formula	space group	case	theory	surface energy σ [J/m²]
PtCd23Se24	No. 12	(110) face	r²SCAN	0.41